Σ27 (115)[1-10] symmetric tilt GB in fcc Cu containing Ta, 1.0 solute atoms per nm² by DFT-PBEsol (remark: the same calculation in r2SCAN missed its lab check; may depend on the cell's size) → E_seg at the most stable site (reference: most stable site in bulk Cu, negative = bound) -0.58 eV